Simulation summary

PBEsol+DMFT predicts that TaCo$_6$Ga (space group P4/mmm, No. 123) has a max. long-lived d moment (PM state) of 0.875 Bohr magnetons, a highest instantaneous on-site magnetic moment of the d electrons of 1.592 Bohr magnetons and a quasiparticle mass enhancement 1/Z of 1.994.
PBEsol+DMFT gives ilmenite-type MgTiO$_3$ a max. long-lived d moment (PM state) of 0.000 Bohr magnetons and a highest instantaneous on-site magnetic moment of the d electrons of 1.168 Bohr magnetons.
PBEsol+DMFT gives Zn substituting for Cu (4-fold site) in Cu4O3 (space group I41/amd) (1 in 16) a max. long-lived d moment (PM state) of 0.845 Bohr magnetons and a highest instantaneous on-site magnetic moment of the d electrons of 0.946 Bohr magnetons.
PBEsol+DMFT predicts that Co$_3$Ga (space group Pm$\bar{3}$m, No. 221) has a max. long-lived d moment (PM state) of 0.697 Bohr magnetons, a highest instantaneous on-site magnetic moment of the d electrons of 1.549 Bohr magnetons and a quasiparticle mass enhancement 1/Z of 2.292.
PBEsol+DMFT predicts that NiRu$_4$ (space group I4/mmm, No. 139) has a max. long-lived d moment (PM state) of 0.159 Bohr magnetons, a highest instantaneous on-site magnetic moment of the d electrons of 1.589 Bohr magnetons and a quasiparticle mass enhancement 1/Z of 1.327.
PBEsol+DMFT gives Mn$_4$FeGe$_3$ (space group P$\bar{3}$1m, No. 162) a max. long-lived d moment (PM state) of 3.126 Bohr magnetons and a highest instantaneous on-site magnetic moment of the d electrons of 3.373 Bohr magnetons.
PBEsol+DMFT gives the (110) surface plane of MoGaO$_3$ (space group C2/c, No. 15) (13.4 Å film) (remark: not the ground state) a max. long-lived d moment (PM state) of 2.775 Bohr magnetons and a highest instantaneous on-site magnetic moment of the d electrons of 2.935 Bohr magnetons.
PBEsol+DMFT gives Zn substituting for Li in Li$_2$MnBr$_4$ (space group Cmmm, No. 65) (1 in 8) a max. long-lived d moment (PM state) of 4.875 Bohr magnetons and a highest instantaneous on-site magnetic moment of the d electrons of 4.888 Bohr magnetons.
PBEsol+DMFT gives a neutral Mn vacancy in CsMnBr3 (space group P63/mmc) (30-atom cell) (remark: not the ground state) a max. long-lived d moment (PM state) of 4.856 Bohr magnetons and a highest instantaneous on-site magnetic moment of the d electrons of 4.870 Bohr magnetons.
PBEsol+DMFT predicts that trilayer nickelate La$_4$Ni$_3$O$_8$ has a max. long-lived d moment (PM state) of 0.500 Bohr magnetons and a highest instantaneous on-site magnetic moment of the d electrons of 1.062 Bohr magnetons.
PBEsol+DMFT gives Ta$_4$Nb$_3$N$_7$ (space group P$\bar{6}$m2, No. 187) a max. long-lived d moment (PM state) of 0.046 Bohr magnetons and a highest instantaneous on-site magnetic moment of the d electrons of 1.573 Bohr magnetons.
PBEsol+DMFT gives the (010) surface plane of HfZrVN$_3$ (space group Imm2, No. 44) (8.9 Å film) a max. long-lived d moment (PM state) of 2.447 Bohr magnetons and a highest instantaneous on-site magnetic moment of the d electrons of 2.708 Bohr magnetons.